Computed values

Within r2SCAN, BaTh2O2N2 in R-3m is found to have an atomic volume of 18 Å³ per atom.
Within r2SCAN+U, Co3MnF12 in P-1 is found to have an atomic volume of 12 Å³ per atom.